First-principles data

Compound	Symmetry	Case	expt.	Functional	Remark	Result
SnGa₃Co₄	R-3m, No. 166	-	-	PBEsol+DMFT	-	largest persistent d-electron local moment in the paramagnet 0.349 μ_B; maximum equal-time d-shell moment 1.381 μ_B; mass enhancement m*/m 1.653
C₆H₁₄N₂	P2₁/c, No. 14	-	-	DD-PBE0	-	theoretical band gap E_g 7.84 eV
ZnPd₃Y₂Si₄	P-4m2, No. 115	-2% biaxial strain in the (001) plane	-	r2SCAN	doubtful	energy difference ΔE with respect to the unstrained lattice 2.181 meV/atom
VSCl	C2/m, No. 12	-1.6% uniaxial strain along [010]	-	r2SCAN-L	doubtful: the average over energy may be far from the value at the Fermi level itself, and can even change the other way	near-Fermi-level density of states (DOS, window half-width ≈ 0.2 eV) 0.678 states/eV per atom
In₃HgSr	I4mm, No. 107	-	-	SevenNet-0 (machine-learned potential)	-	formation energy from the elements -0.33 eV/atom
Al₃PtTi₂	Cmmm, No. 65	+4.5% shear strain between [100] and [010]	-	EAM (force field)	doubtful: it relaxed to a cell whose proportions differ from the given one's by over 8%	energy difference ΔE with respect to the unstrained lattice 3.751 meV/atom; shear stress 1.618 GPa
Co2PtAl3	P3m1	-	-	PBEsol	-	volume per atom 13.7 A^3/atom
YCu2Al3	P6/mmm	-	-	HSE06	-	near-Fermi-level density of states (DOS, window half-width ≈ 0.2 eV) 0.206 states/eV per atom
Ga₂Zn₄La	Cmmm, No. 65	at 5 GPa	-	HSE12s	-	volume per atom 17.6 A^3/atom
B8 barium oxide	-	-	BaO (cubic, Fm-3m): band gap 3.8 eV (300 K)	LDA	-	theoretical band gap E_g 2.31 eV
BaOsF6	R-3m	-	-	HSE06	-	volume per atom 15.1 A^3/atom
Zn₂HgCdS₄	Fmm2, No. 42	-	-	LDA	doubtful: it includes the strain energy of another functional's geometry	energy relative to the ordered I-4 structure 10.39 meV/atom